PBE gives a film, in (0001) orientation, of LaAl3 (~9 Å thick) (remark: doubtful) a mean density of states in a window of roughly ±0.2 eV centred on EF of 0.559 states/eV per atom.
PBEsol predicts that the (110) surface of TiVSi4 [F222] (4.0 Å film) has a mean density of states in a window of roughly ±0.2 eV centred on EF of 0.667 states/eV per atom.